amorphous In-Ga-Zn oxide (In:Ga:Zn = 4:1:1), Zn atom (bonded to 5 O at 1.97 to 2.28 Å), defect-free, quenched sample 4 by HSE06 on r²SCAN geometries (remark: such values missed their lab check; a learned potential made the glass) → ⁶⁷Zn NMR quadrupolar coupling parameter C_Q -18.6 MHz
amorphous InGaZnO₄ generated with a cooling rate of 270 K/ps, Zn atom (bonded to 5 O; 3.45 Å from the defect) at an O vacancy holding one H (charge -1; as H on metal; the missing O was bonded to 2 In and 2 Ga; nearest metals Ga at 1.8 Å, Ga at 2.3 Å, In at 2.5 Å, Zn at 3.4 Å and In at 3.5 Å) by HSE06 on r²SCAN geometries (remark: such values missed their lab check; a learned potential made the glass; the structure isn't a minimum in HSE06; it may ionize in a larger cell; metals trap two of the electrons, and in HSE06 such forms are almost never as stable as charge +1; includes a lasting rearrangement of the glass) → ⁶⁷Zn NMR quadrupolar coupling parameter C_Q 24.8 MHz